1. O6 Pb2 Sr1 Ti1 [No. 99]: r²SCAN mean electron effective mass 0.29 electron masses
2. O6 Pb2 Sn1 Zr1 [No. 25], (001)-plane biaxial strain: -1%: r²SCAN mean electron effective mass 0.35 electron masses
3. Mg1 S1 Se1 Zn1 [No. 6]: DFT-LDA calculated band gap 1.95 eV
4. Mo [Im-3m], +2.4% uniaxial strain along [001]: r2SCAN+rVV10 (remark: doubtful) energy relative to the unstrained cell 11.81 meV/atom
5. Se2 Sn2 Ti1 Zr1 [No. 99]: N12 volume 20.4 Å³ per atom
6. hematite (Fe2O3), [11-20]–[0001] shear strain: +3.38%: HSE net magnetic moment 2.00 μB per atom [lab value: unstrained Fe2O3 (α (hematite), R-3c): saturation moment per atom = 0.002 μB (in a saturating field, along perpendicular to [111], weak ferromagnetic moment of canted antiferromagnet)]
7. SnGeSeTe [Pm], +1.5% biaxial strain in the (001) plane: HSE calculated band gap 1.03 eV
8. Ge4 Hf1 V6 Zr1 [No. 38], (001)-plane biaxial strain: +2.4%: r²SCAN longest distance from V to its first shell of neighbours 3.406 Å, strain normal to the (001) plane -1.516 %